Calculated properties

Crystal	Case	Theory	Ground-state q_Bader(O) [e]	Δq_Bader(O) relative to the pristine bulk [e]
alpha-quartz SiO2	As at the Si position next to F at the O position (As(Si)–F(O)), charge 0, atom: O with 1 Si at 1.63 Å and 1 As at 1.79 Å, 1.7 Å from the defect	DFT (r2SCAN)	-1.38	0.24